Computed values

r2SCAN+rVV10 predicts that a-Si$_{91}$O$_9$ (2.358 g/cm3) (remark: a learned potential made the glass) has an elastic modulus of 114.316 GPa, an average coordination number of 3.813, an average bond length d$_{avg}$ of 2.283 Å, a formation energy per atom (E$_{form}$) of -0.117 eV atom⁻¹ and a pressure of 1.274 GPa.
r2SCAN+rVV10 gives a-B$_{68}$H$_{32}$ (2.122 g/cm3) (remark: a learned potential made the glass) an elastic modulus of 263.744 GPa, an average coordination number of 6.324, an average bond length d$_{avg}$ of 1.758 Å, a formation energy per atom (E$_{form}$) of 0.128 eV atom⁻¹ and a pressure of 19.032 GPa.
r2SCAN+rVV10 predicts that a-Si$_{78}$N$_{22}$ (2.593 g/cm3) (remark: a learned potential made the glass) has an elastic modulus of 149.328 GPa, an average bond length d$_{avg}$ of 2.140 Å, a formation energy per atom (E$_{form}$) of -0.187 eV atom⁻¹ and a pressure of 1.727 GPa.
r2SCAN+rVV10 predicts that a-Si$_{73}$C$_{27}$ (2.223 g/cm3) (remark: a learned potential made the glass) has an elastic modulus of 124.078 GPa, an average bond length d$_{avg}$ of 2.153 Å, a formation energy per atom (E$_{form}$) of 0.318 eV atom⁻¹ and a pressure of -6.633 GPa.
r2SCAN+rVV10 gives a-Si$_{65}$H$_{35}$ (1.953 g/cm3) (remark: a learned potential made the glass) an elastic modulus of 68.438 GPa, an average coordination number of 4.000, an average bond length d$_{avg}$ of 2.348 Å, a formation energy per atom (E$_{form}$) of 0.198 eV atom⁻¹ and a pressure of 1.025 GPa.
r2SCAN+rVV10 gives a-B$_{75}$N$_{25}$ (3.126 g/cm3) (remark: a learned potential made the glass) an elastic modulus of 614.709 GPa, an average coordination number of 4.988, an average bond length d$_{avg}$ of 1.666 Å, a formation energy per atom (E$_{form}$) of -0.235 eV atom⁻¹ and a pressure of 24.354 GPa.
r2SCAN+rVV10 predicts that a-C$_{77}$Si$_{17}$N$_6$ (2.705 g/cm3) (remark: a learned potential made the glass) has an elastic modulus of 315.739 GPa, an average coordination number of 3.455, an average bond length d$_{avg}$ of 1.630 Å, a formation energy per atom (E$_{form}$) of 0.417 eV atom⁻¹ and a pressure of 3.069 GPa.
r2SCAN+rVV10 predicts that a-Si$_{53}$B$_{47}$ (2.292 g/cm3) (remark: a learned potential made the glass) has an elastic modulus of 150.492 GPa, an average coordination number of 4.767, an average bond length d$_{avg}$ of 2.061 Å, a formation energy per atom (E$_{form}$) of 0.293 eV atom⁻¹ and a pressure of -3.654 GPa.
r2SCAN+rVV10 predicts that a-C$_{40}$H$_{38}$Si$_{22}$ (1.772 g/cm3) (remark: a learned potential made the glass) has an elastic modulus of 90.199 GPa, an average bond length d$_{avg}$ of 1.842 Å, a formation energy per atom (E$_{form}$) of 0.038 eV atom⁻¹ and a pressure of -2.080 GPa.
r2SCAN+rVV10 gives a-B$_{49}$C$_{30}$H$_{21}$ (2.395 g/cm3) (remark: a learned potential made the glass) an elastic modulus of 313.561 GPa, an average coordination number of 4.746, an average bond length d$_{avg}$ of 1.665 Å, a formation energy per atom (E$_{form}$) of 0.287 eV atom⁻¹ and a pressure of 13.947 GPa.
r2SCAN+rVV10 gives a-Si$_{50}$N$_{29}$C$_{11}$H$_{10}$ (2.714 g/cm3) (remark: a learned potential made the glass) an elastic modulus of 201.425 GPa, an average bond length d$_{avg}$ of 1.912 Å, a formation energy per atom (E$_{form}$) of -0.431 eV atom⁻¹ and a pressure of -0.212 GPa.
r2SCAN+rVV10 predicts that a-Si$_{42}$N$_{35}$H$_{23}$ (2.465 g/cm3) (remark: a learned potential made the glass) has an elastic modulus of 145.124 GPa, an average bond length d$_{avg}$ of 1.849 Å, a formation energy per atom (E$_{form}$) of -0.598 eV atom⁻¹ and a pressure of 1.024 GPa.